When VMo11 (space group Immm) is calculated with r2SCAN, the B0 is 267 GPa.